gas-phase dissociative ionization e⁻ + TaCl4(StBu) → TaCl3(StBu) + Cl⁺ + 2 e⁻ / PBE0-D3(BJ)//ωB97X-D3(BJ) (remark: not checked against measurements) / thermochemical threshold Eth(0 K): 16.45 eV
dissociative ionization of gaseous Fe(CO)(NO)2 by electron impact to give Fe(NO)2 + CO⁺ + 2 e⁻ / B2GP-PLYP-D3(BJ)//ωB97X-D3(BJ) (remark: not checked against measurements) / thermochemical threshold Eth(0 K): 14.89 eV
gas-phase dissociative ionization e⁻ + B(iPr)Cl2 → BCl2⁺ + iPr + 2 e⁻ / r2SCAN-D4//ωB97X-D3(BJ) (remark: not checked against measurements) / thermochemical threshold Eth(0 K): 11.28 eV
gas-phase dissociative ionization e⁻ + HfMe(OMe) → HfMe + OCH3⁺ (rearranged) + 2 e⁻ / ωB97M-V//ωB97X-D3(BJ) (remark: not checked against measurements) / thermochemical threshold Eth(0 K): 12.28 eV
gas-phase DEA reaction RuCl(CO)3 + e⁻ → Ru(CO)3⁻ + Cl / ωB97M-V//ωB97X-D3(BJ) (remark: not checked against measurements; unsure, as CCSD(T) disagrees) / thermochemical threshold Eth(0 K): 2.09 eV
gas-phase ion-pair formation e⁻ + IrCp(CO) → Ir(CO)⁺ + Cp⁻ + e⁻ / B2GP-PLYP-D3(BJ)//ωB97X-D3(BJ) (remark: not checked against measurements; a ground state's spin is unsure) / thermochemical threshold Eth(0 K): 10.17 eV
reaction RuI(CO)(g) + e⁻ → RuI⁺(g) + CO(g) + 2e⁻ / CCSD(T)//ωB97X-D3(BJ) (remark: not checked against measurements; a ground state's spin is unsure) / thermochemical threshold Eth(0 K): 9.64 eV
the gas-phase dissociative ionization e⁻ + isoprene → CH3C(CH2)CHCH⁺ (rearranged) + H + 2 e⁻, parent molecule: 2-methyl-1,3-butadiene / PBE0-D3(BJ)//ωB97X-D3(BJ) / thermochemical threshold Eth(0 K): 11.43 eV
the gas-phase ion-pair formation e⁻ + nBuNH2 → CH3CH2CH2CH2NH⁺ (rearranged) + H⁻ + e⁻, parent molecule: butylamine / PBE0-D3(BJ)//ωB97X-D3(BJ) (remark: not checked against measurements) / thermochemical threshold Eth(0 K): 8.66 eV
gas-phase reaction e + MnOF → MnO + F⁺ + 2e / B2GP-PLYP-D3(BJ)//ωB97X-D3(BJ) (remark: not checked against measurements) / thermochemical threshold Eth(0 K): 22.43 eV
reaction Ru(C2H4)(CO)4(g) + e⁻ → Ru(C2H4)(CO)3⁺(g) + CO(g) + 2e⁻ / ωB97M-V//ωB97X-D3(BJ) (remark: not checked against measurements; far from the other functionals) / thermochemical threshold Eth(0 K): 8.38 eV
gas-phase DEA reaction InHCl + e⁻ → InH + Cl⁻ / r2SCAN-D4//ωB97X-D3(BJ) (remark: not checked against measurements) / thermochemical threshold Eth(0 K): -0.64 eV
the gas-phase dissociative ionization e⁻ + Mo(EtCp)(CO)(NO) → Mo(CO)(NO)⁺ + EtCp + 2 e⁻ / PBE0-D3(BJ)//ωB97X-D3(BJ) (remark: not checked against measurements; the double hybrid and the other functionals disagree) / thermochemical threshold Eth(0 K): 11.58 eV
gas-phase ion-pair formation e⁻ + Mg(NH2)(OiPr) → Mg(OiPr)⁺ (rearranged) + NH2⁻ + e⁻ / B2GP-PLYP-D3(BJ)//ωB97X-D3(BJ) (remark: not checked against measurements) / thermochemical threshold Eth(0 K): 10.01 eV
reaction NbOBr3(g) + e⁻ → NbBr3⁺(g) + O⁻(g) + e⁻ / CCSD(T)//ωB97X-D3(BJ) (remark: not checked against measurements; some of this molecule's thresholds have a large triples correction) / thermochemical threshold Eth(0 K): 13.97 eV
gas-phase dissociative electron attachment e⁻ + As(SiMe3)Cl2 → AsCl2⁻ + SiMe3 / B2GP-PLYP-D3(BJ)//ωB97X-D3(BJ) (remark: not checked against measurements; a ground state's spin is unsure) / thermochemical threshold Eth(0 K): 1.07 eV
gas-phase dissociative ionization e⁻ + Se(OH)(OMe) → Se(OMe)⁺ + OH + 2 e⁻ / CCSD(T)//ωB97X-D3(BJ) (remark: not checked against measurements) / thermochemical threshold Eth(0 K): 11.64 eV
the gas-phase dissociative electron attachment e⁻ + TeCl(OMe) → Te(OMe) + Cl⁻ / ωB97M-V//ωB97X-D3(BJ) (remark: not checked against measurements) / thermochemical threshold Eth(0 K): -0.86 eV
gas-phase dissociative ionization e⁻ + MoMeF → MoMe⁺ + F + 2 e⁻ / CCSD(T)//ωB97X-D3(BJ) (remark: not checked against measurements) / thermochemical threshold Eth(0 K): 12.52 eV
gas-phase DEA reaction MnOF + e⁻ → MnO⁻ + F / ωB97M-V//ωB97X-D3(BJ) (remark: not checked against measurements; spin-contaminated) / thermochemical threshold Eth(0 K): 3.45 eV
gas-phase dissociative electron attachment e⁻ + Ge(NHMe)(NEtMe) → Ge(NHMe)⁻ + NEtMe / PBE0-D3(BJ)//ωB97X-D3(BJ) (remark: not checked against measurements; a ground state's spin is unsure) / thermochemical threshold Eth(0 K): 2.61 eV
electron attachment to an isolated Ru(CO)2(PF3) molecule with dissociation into neutral Ru(CO)2 and the PF3⁻ anion / B2GP-PLYP-D3(BJ)//ωB97X-D3(BJ) (remark: not checked against measurements) / thermochemical threshold Eth(0 K): 2.04 eV
gas-phase dissociative ionization e⁻ + AgCl(CNMe) → Ag(CNMe)⁺ + Cl + 2 e⁻, CNMe: methyl isocyanide / ωB97M-V//ωB97X-D3(BJ) (remark: not checked against measurements) / thermochemical threshold Eth(0 K): 9.86 eV
the gas-phase dissociative ionization e⁻ + ZrCl(OMe)2 → ZrCl(OMe) + OCH3⁺ (rearranged) + 2 e⁻ / r2SCAN-D4//ωB97X-D3(BJ) (remark: not checked against measurements; a ground state's spin is unsure) / thermochemical threshold Eth(0 K): 12.46 eV